First-principles data

Ga$_2$PN (No. 123), +2.4% biaxial strain parallel to (001) / HSE06 / density of states within about 0.2 eV of the Fermi level 0.374 states/eV per atom / mean Fermi velocity 5.202 10⁵ m/s / mean in-plane stress, positive in tension 5.609 GPa
ScZrV2Sb2 (I4mm) / PET-OMAD-S (machine-learned potential) / lowest optical phonon at the zone centre (negative if imaginary) 82.92 cm⁻¹
Au$_2$Tl$_2$I$_3$Br$_5$ (No. 1), +3% biaxial strain parallel to (001) / r²SCAN+rVV10 / lattice constant a 8.083 Å / lattice constant b 8.142 Å / lattice constant c 8.424 Å / density 6.083 g/cm³ / mean distance to the nearest neighbour 2.658 Å / shortest distance from Tl to its first shell of neighbours 3.358 Å
TaTiW$_6$ (No. 123) / PBEsol / computed band gap 0.0 eV
Ga3AlP4 (Amm2) / r2SCAN (remark: without LO-TO splitting) / highest zone-center phonon 442 cm-1
LaRhPt (No. 74) / r2SCAN / volume 19 Å³/atom
Ba$_2$AuSb (No. 38) / rVV10 / computed band gap 0.0 eV
Cd4Hg2Se2TeS3 (C2), at 6 GPa / PBEsol / volume 25 Å³/atom
PbHgS$_2$ (No. 38), with the lattice vectors of PbSnS$_2$ / HSE06 (remark: doubtful: so small a gap may close between the k-points) / computed band gap 0.0 eV
In$_2$SeS (No. 156) / BEEF-vdW / computed smallest direct gap 0.677 eV
Nb$_5$Pb (No. 65) / WC / density of states within about 0.2 eV of the Fermi level 0.874 states/eV per atom
Ga$_2$Se$_3$ (No. 109), -1.2% biaxial strain parallel to (001) / PBEsol+D3(BJ) / computed smallest direct gap 1.697 eV [expt.: unstrained Ga2Se3 (α, sphalerite, F-43m): smallest direct gap 2.1 eV]
WReTeSe$_3$ (No. 31) / vdW-DF3-opt1 / formation energy -0.2 eV/atom
CuZnSn$_2$O$_6$ (No. 146) / PBEsol / volume 11 Å³/atom
YAgGe$_2$S$_4$ (No. 10) / r²SCAN+rVV10+SOC / volume 20 Å³/atom
Au$_2$HPS$_4$ (No. 1), with the lattice vectors of Ag$_2$HPS$_4$ / r2SCAN / computed smallest direct gap 1.624 eV